[TiCl2(H2O)4]²⁺(aq), singlet octahedral complex
functional: ωB97M-V/SMD//B3LYP-D4 with no outer waters
lowest Wiberg index of any titanium–chlorine bond: 1.11
maximum Ti–Cl Wiberg bond index: 1.15
WBI_min(Ti–OH2): 0.39
highest Wiberg bond index (WBI) between Ti and a coordinated water molecule: 0.49